Calculated properties

[r2SCAN] NaAg2 (Fd-3m, #227): average Bader volume per Na atom = 10.2 Å3, average Bader volume per Ag atom = 25.9 Å3
[r²SCAN+U] BaGa2UBr8 (P2/m, #10): saturation magnetization = 0.050 T